Computed values

* amorphous Zr2Al2O7, reaction Zr-O + H2O → Zr-OH + H-O of one molecule with one Zr-O bond, at one 2.06 Å bond picked as typical, with the attacked Zr bonded to 8 O, and the leaving O to 3 Zr at angles of 111° and 121° to the bond: transition-state theory on r2SCAN+rVV10 (remark: not checked against measurements; a learned potential made the glass; other bonds change too; the search is unsure in glasses with a metal; the highest of 2 saddles; includes the molecule's move from another atom, where it may react more easily; rough, as the saddle's unstable mode wasn't resolved; the attacked bond doesn't fully break; a higher saddle may lie on the way; no tunnelling or back reaction) log10(k/s⁻¹) at 400 °C, with the molecule already next to the bond 4.3, log10(k/s⁻¹) at 900 °C, with the molecule already next to the bond 8.4
* wurtzite Al0.67Sc0.33N with 8.33% Ga on the cation sublattice, (0001) film, equibiaxial strain +1%, one SQS realization, cell contents Al28Sc16Ga4N48: r2SCAN+rVV10 (remark: this method missed its lab check) ε∞,⊥ 5.09, out-of-plane optical dielectric constant (parallel to c) 5.35
* short-circuited Cr(110)/wurtzite GaN(0001)/Cr(110) capacitor, 8 cation planes thick, bcc Cr strained to fit the film, single domain: PBEsol on r2SCAN+rVV10 geometries (remark: the same calculation in HSE06 missed its lab check; an interface reacted; sensitive to spin; carriers spilled into the film in r2SCAN+rVV10, so barriers and fields reflect a pinned band edge, not the interface; in GaN, electron barriers came out too high and hole barriers too low) Schottky barrier for electrons ΦBn (P away from the contact) -0.27 eV, electron barrier height for polarization directed toward the interface 1.14 eV, depth of the valence-band maximum below the electrode Fermi level (P away from the interface) 2.16 eV, p-type Schottky barrier with polarisation pointing towards the interface 0.74 eV
* bare C54-TiSi2(001), tricarbonyl(trimethylenemethane)ruthenium adsorbed on a full inhibitor layer of trimethoxy(propyl)silane (bound by Si(nPr)(OMe)3 → SiC5H13O2* + CH3O*; 1.3 per nm²), 1.57 nm² cell: r2SCAN+rVV10 (remark: not checked against measurements; the slab has a lower form) molecular adsorption energy (negative if bound) -0.74 eV